Calculated properties

EAM (force field) run on tetragonal Fe2Co3Cu3 (P4mm), +3.6% (001) biaxial strain, out-of-plane dimension fixed finished: strain energy = 24.01 meV/atom, ⟨σ∥⟩ (tension positive) = 8.448 GPa
PET-OMat-S (machine-learned potential) run on tetragonal GdFe2Ge2 (I4/mmm) finished: enthalpy of formation = -0.46 eV atom⁻¹
PET-MAD-S 1.6 (machine-learned potential) run on trigonal V6CN2 (P312) (remark: without LO-TO splitting) finished: maximum zone-center phonon frequency (no LO-TO splitting) = 691 cm-1
AM05 run on rhombohedral Ga5InN6 (R3) finished: calculated lowest direct band-gap energy E_dir = 1.463 eV
GGA-PBE run on monoclinic YGa2InN4 (P2/m) (remark: doubtful: it includes the strain energy of another functional's geometry) finished: enthalpy of formation = -0.28 eV atom⁻¹
GLLB-SC run on rhombohedral B2PSb (R3m) finished: me* = 0.32 m_0
PBE0@PBE run on PbSiC2 (R3m) finished: calculated VBM–CBM gap = 1.92 eV
GGA-PBE run on Sr2HfRuO6 (C2/m), +1% biaxial strain in the (001) plane finished: lattice parameter a = 9.964 angstrom, lattice parameter b = 5.755 angstrom, c = 5.718 angstrom, density ρ = 6.884 g/cc, avg. NN distance rNN = 2.129 angstrom, distance from strontium to the closest atom in its first coordination shell = 2.583 angstrom